Ga₂SrS₄ (space group Fddd, orthorhombic) was studied in r2SCAN with the gap of HSE06, with independent particles, where its Im(ñ) of the film at 193 nm equals 1.19 and its film n at 193 nm equals 2.89. delafossite GaCuO₂ (space group R-3m, rhombohedral) (temperature: 600, bands: hse06, doping: 21) was studied in Boltzmann transport at a constant relaxation time (r2SCAN's bands fitted to HSE06's, with spin-orbit coupling), where its peak thermoelectric power factor (PF) for electrons at 600 K with a constant relaxation time of 10 fs equals 8.1 μW/(cm K²), its peak thermoelectric power factor (PF) for electrons along the most favorable axis at 600 K with a constant relaxation time of 10 fs equals 10.3 μW/(cm K²), its thermoelectric power factor (PF) anisotropy ratio, best/worst axis, with electron doping optimized for the best axis (T = 600 K) equals 1.5, its Seebeck coefficient at 600 K and a hole concentration of 10²¹ cm⁻³ in the constant relaxation time approximation equals 244 uV/K, its inertial (conductivity) effective mass at 10²¹ holes/cm³ and 600 K equals 1.92 m_0 and its hole complexity factor at 600 K and p = 10²¹ cm⁻³ equals 6.9. Within r2SCAN meta-GGA, La₂BaSe₂F₄ (space group I4/mmm, tetragonal) is found to have an E_form of -3.6 eV atom⁻¹. Ge₉O₃N₁₀ (space group P2₁/m, monoclinic) was studied in HSE06 hybrid DFT, where its computed band gap equals 3.6 eV. Within HSE06 hybrid DFT, GaCd₂AsS₂ (space group Pmn2₁, orthorhombic) is found to have a computed band gap of 1.4 eV. Within r2SCAN meta-GGA, TiFe₂Si (space group Fm-3m, cubic) is found to have an atomic volume of 11 Å³/atom. Within HSE06 hybrid DFT, LiCu3HfTiO6 (space group C2) is found to have an E_form of -2.2 eV atom⁻¹. Ti₂GaLiO₆ (space group C2/m, monoclinic) was studied in r2SCAN, of the electrons alone, at long wavelengths, where its birefringence δ equals 0.636 and its n equals 2.105. CaYH4 (space group P4/mmm) was studied in r2SCAN meta-GGA, where its net spin moment equals 0.0 Bohr magnetons per atom. Within r2SCAN meta-GGA, Co₃Hf (space group R-3m, rhombohedral) is found to have a net spin moment of 0.9 Bohr magnetons per atom. Experimentally, Co3Hf (C15, Fd-3m) has a saturation moment per atom of 0.09 μB. The (10-13) surface of TaHfP₂ (space group P6₃/mmc, hexagonal) was studied in r2SCAN meta-GGA, where its work function equals 3.8 eV. Sn₂Ga₆GeSe₉ (space group P31m, trigonal) was studied in r2SCAN+rVV10 with independent particles and HSE06's gap, where its spread in the absorption edge across light polarizations equals 0.84 eV, its ε∞ (IPA) equals 7.70, its theoretical maximum solar cell efficiency for a film 500 nm thick equals 19.2 % and its absorption coefficient at 589 nm equals 1.33 per μm.